First-principles data

With PBEsol, we obtain for hexagonal InGaO3 (P63/mmc) a lowest optical phonon at the zone centre (negative if imaginary) of 83.14 cm⁻¹.
Calculations on Pr2CoTiO6 (Fm-3m) with PET-OMat-S (machine-learned potential) yield a lowest optical phonon at the zone centre (negative if imaginary) of -249.5 cm⁻¹.
Calculations on beta-TaNO (under uniaxial strain of -3.6% in the [001] direction) with CHGNet 0.3.0 (machine-learned potential) yield a lowest optical phonon at the zone centre (negative if imaginary) of 88.75 cm⁻¹.
With SevenNet-l3i5 (machine-learned potential), we obtain for Th3Si2 (P4/mbm, tetragonal) a lowest optical phonon at the zone centre (negative if imaginary) of 55.06 cm⁻¹.
Calculations on Al2NP (P3m1, trigonal) (+2.4% biaxial strain parallel to (0001)) with PBE yield a lowest optical phonon at the zone centre (negative if imaginary) of 143.6 cm⁻¹.
With MACE-MPA-0 (machine-learned potential), we obtain for LiCuH2 (I-42d, tetragonal) a lowest optical phonon at the zone centre (negative if imaginary) of 104.4 cm⁻¹.
Calculations on ordered Ga0.5Al0.5As0.5Sb0.5 (R3m, rhombohedral) (-1% biaxial strain parallel to (0001)) with PET-MAD-S 1.6+D3(BJ) (machine-learned potential) yield a lowest optical phonon at the zone centre (negative if imaginary) of 57.94 cm⁻¹.
With rVV10, we obtain for ottemannite Sn2S3 (Pnma) (+3% biaxial strain in the (010) plane) a lowest optical phonon at the zone centre (negative if imaginary) of 24.82 cm⁻¹.
With PBEsol, we obtain for spinel Li2MoO4 a lowest optical phonon at the zone centre (negative if imaginary) of 123.5 cm⁻¹, a mean electronic relative permittivity of 3.538, a long-wavelength refractive index (mean over directions) of 1.881 and a birefringence (extraordinary less ordinary index) of 0.000.
With MS2, we obtain for half-Heusler HfNiSn (F-43m) a lowest optical phonon at the zone centre (negative if imaginary) of 176.0 cm⁻¹.
With PBEsol, we obtain for BiAlPAs (Pmm2, orthorhombic) a lowest optical phonon at the zone centre (negative if imaginary) of 56.30 cm⁻¹.
With SevenNet-0 (machine-learned potential), we obtain for MgNb2S6 (P4_2/mnm, tetragonal) a lowest optical phonon at the zone centre (negative if imaginary) of -102.9 cm⁻¹.
With LDA, we obtain for InGaAs2 (R-3m) a lowest optical phonon at the zone centre (negative if imaginary) of 84.04 cm⁻¹.
With PBEsol, we obtain for KHgCl3 (Pm-3m, cubic) a lowest optical phonon at the zone centre (negative if imaginary) of -47.33 cm⁻¹.
With PET-OMat-S+D3(BJ) (machine-learned potential), we obtain for CdMnS2 (Cm, monoclinic) a lowest optical phonon at the zone centre (negative if imaginary) of 43.16 cm⁻¹.
Calculations on SnSi5Ge6 (C2, monoclinic) (+2% biaxial strain parallel to (010)) with GFN1-xTB (tight binding) yield a lowest optical phonon at the zone centre (negative if imaginary) of 59.66 cm⁻¹.
With EAM (force field), we obtain for AgAl3 (P4/mmm, tetragonal) (-2% biaxial strain parallel to (001)) a lowest optical phonon at the zone centre (negative if imaginary) of 94.70 cm⁻¹.
With MACE-MPA-0 (machine-learned potential), we obtain for BaPd2PSb (P4mm, tetragonal) a lowest optical phonon at the zone centre (negative if imaginary) of 70.96 cm⁻¹.
Calculations on TiAl (P-6m2, hexagonal) (-0.8% biaxial strain parallel to (11-20)) with PBE yield a lowest optical phonon at the zone centre (negative if imaginary) of 174.9 cm⁻¹.
With r2SCAN, we obtain for Ge-II a lowest optical phonon at the zone centre (negative if imaginary) of 76.12 cm⁻¹.
Calculations on ordered Mg0.5Zn0.5O (P-3m1, trigonal) (under uniaxial strain of +1.2% in the [11-20] direction) with PBEsol yield a lowest optical phonon at the zone centre (negative if imaginary) of 78.75 cm⁻¹.
Calculations on ordered InGa0.5Al0.5O3 (P-6m2, hexagonal) (-0.5% biaxial strain parallel to (0001)) with PBE yield a lowest optical phonon at the zone centre (negative if imaginary) of 85.67 cm⁻¹ and a mean electronic relative permittivity of 4.263.
Calculations on TiSi (Cmmm, orthorhombic) with r2SCAN yield a lowest optical phonon at the zone centre (negative if imaginary) of 146.5 cm⁻¹.
With PBEsol, we obtain for Cs2SiF6 (Fm-3m, cubic) (under uniaxial strain of +2% in the [111] direction) a lowest optical phonon at the zone centre (negative if imaginary) of 57.79 cm⁻¹, a mean electronic relative permittivity of 2.047, a long-wavelength refractive index (mean over directions) of 1.431 and a birefringence (extraordinary less ordinary index) of 0.000. As measured, unstrained Cs2SiF6 (cubic, Fm-3m) has a refractive index of 1.391 (at 589 nm).